Computed values

We ran HSE06 on trigonal NiBiPoO6 [P-31c] and found that its theoretical band gap is 0.22 eV.
When monoclinic AuY6S5 [C2/m] is calculated with r²SCAN, the bulk modulus is 87 GPa.
We ran r²SCAN + spin-orbit coupling on perovskite SrHfS3 [Pnma] and found that its valence spin splitting is 0.00 meV, its valence spin splitting coefficient α is 0.00 eV Å, its conduction spin splitting is 0.00 meV and its conduction spin splitting coefficient α is 0.00 eV Å.
We ran r²SCAN on tetragonal Rh2MgSc3 [P4/mmm] and found that its width of hyperbolic range is 0.00 eV and its mean interband ε2 from 800 to 2500 nm is 33.
When hexagonal Co12P7 [P-6] is calculated with r²SCAN, the mean Bader charge (Co) is 0.25 e and the mean Bader charge (P) is -0.42 e.
We ran r²SCAN+rVV10 on monoclinic NbFeRbTe3 [P21/m] and found that its nearest neighbours (Fe–Te) is 2.63 Å, its nearest neighbours (Nb–Te) is 2.74 Å and its nearest neighbours (Rb–Te) is 3.54 Å.
When Yb2FeAl3 [R-3m] is calculated with r²SCAN, the magnetisation is 0.25 T and the spin polarisation at Fermi level is 6 %.
We ran r²SCAN on tetragonal Pd3Ni5 [P4/mmm] and found that its states at the Fermi level per eV per atom of its element (Ni 3d) is 1.20 and its states at the Fermi level per eV per atom of its element (Pd 4d) is 0.68.
When cubic AlZrMn2 [Fm-3m] is calculated with r²SCAN, the shear modulus is 49.5 GPa, the Young's modulus is 125 GPa, the Poisson ratio is 0.26, the density is 5.87 g/cm³, the hydrostatic bulk modulus is 85.8 GPa and the universal anisotropy index is 1.8.
When tetragonal ThCeSe2 [I41/amd] is calculated with r²SCAN+rVV10, the volume is 26.3 Å³/atom.
When orthorhombic LaSiP [Cmcm] is calculated with r²SCAN, the states at the Fermi level per eV per atom of its element (La 5d) is 0.27, the states at the Fermi level per eV per atom of its element (La 4f) is 0.074, the states at the Fermi level per eV per atom of its element (Si 3p) is 0.15 and the states at the Fermi level per eV per atom of its element (P 3p) is 0.070.
When monoclinic TiCu3Cs2F12 [P21/c] is calculated with r²SCAN, the bulk modulus is 32 GPa.